Simulation summary

1. adsorbate-free Ru (0001) facet, Br atom (bonded to Hf, and to Ru of the surface; one of 2 alike) of intact adsorbed HfBr4, surface concentration Γ = 0.99 nm⁻²: PBEsol ΔSCF on r2SCAN+rVV10 geometries (remark: not checked against measurements) core-level Br 3d5/2 binding-energy shift (relative to Br bonded to Hf in gaseous HfBr4, after adding the adsorbate-free surface's work function) -1.73 eV
2. monoclinic ordered Ga0.125Al0.875N (Cm, no. 8), La at the Ga position, alloy with an ordered atomic arrangement: HSE06 distance from the La atom to its nearest neighbour, N (charge +1) 2.24 Å, displacement of the La atom from the lattice site (charge +1) 0.18 Å, distance from the La atom to its nearest neighbour, N (charge 0) 2.25 Å, displacement of the La atom from the lattice site (charge 0) 0.01 Å
3. Cu at the Σ3 (110) twist grain boundary in bcc Mo, one solute atom per 0.84 nm²: RPBE (remark: only its sign in r2SCAN was checked against measurements) Rice-Wang change in the work of separation per solute atom (negative if embrittling) (solute at its most stable site on either fracture surface) -0.61 eV
4. InGaZnO4 (amorphous, low density, 5.24 g/cm³), O atom (bonded to 3 In at 2.12 to 2.15 Å), defect-free, melt-quenched sample 8: r2SCAN with semicore states (remark: such values missed their lab check; a learned potential made the glass; the sign means little, as η is near 1) quadrupole coupling C_Q of ¹⁷O 2.26 MHz